Calculated properties

A surface Ir atom (bonded to 9 Ir, and to Cl of the adsorbate; 1.2 Å below the adsorbate-free surface's top heavy atom; one of 3 alike) beside reacted SiMe2Cl2 (split into C2H6ClSi (on Ir and O) and Cl (on Ir)) on Ir(111), with a quarter layer of O in fcc hollows (2×2) (coverage 0.98 per nm²) was studied in r2SCAN on r2SCAN+rVV10 geometries (remark: other products may be lower), where its Bader atomic charge q(Ir) in the electronic ground state equals 0.07 e, its Ir Bader charge (core-hole state, incl. hole charge) equals -0.09 e and its CLS_max − CLS_min for Ir 4f7/2 over like atoms (initial state) equals 0.18 eV.
Within r2SCAN, interstitial Ir (Ir(i)) diffusion in RuSi (space group Pm-3m) is found to have an iridium Bader net charge in the minimum-energy state of -1.50 e, a magnetic moment of Ir in the lowest-energy state of 0 μ_B, a ground-state relaxation volume of 29.1 Å^3, a closest Ir-Si contact in the lowest-energy structure of 2.39 angstrom and a closest Ir-Ru contact in the lowest-energy structure of 2.53 angstrom.
Within r2SCAN, substitutional Ir in Nb (space group Im-3m) is found to have an Ir Bader charge of -1.97 e, a local magnetic moment on Ir of 0 μ_B, a relaxation volume of -5.5 Å^3 and a shortest Ir-Nb interatomic distance of 2.82 angstrom.
Vanadium-site Ir in V2N (space group P-31m) was studied in r2SCAN, where its Ir Bader charge equals -0.56 e, its local magnetic moment on Ir equals 0 μ_B, its relaxation volume equals 2.7 Å^3 and its shortest Ir-N interatomic distance equals 2.00 angstrom.
an extra Ir atom in amorphous Si4O5N2 (charge -1, mean over cells' lowest sites) was studied in r2SCAN (remark: a learned potential made the glass), where its net Bader charge of Ir equals -0.79 e and its total spin magnetic moment equals 0.0 μ_B.
Within r2SCAN, cleavage through a sheet of Ir on Ti sites in the (100) plane of TiN (space group Fm-3m) (2.79 Ir per nm² or 1 per 4 primitive cells of the plane, neutral cell, cut between atomic planes 2.12 Å apart, with Ti and N outermost on both sides, with Ir on the relaxed surface after cleaving) is found to have an Ir Bader charge of 0.53 e, a shortest Ir-N interatomic distance of 2.166 angstrom and an Ir height above the topmost host atom of 0.02 angstrom.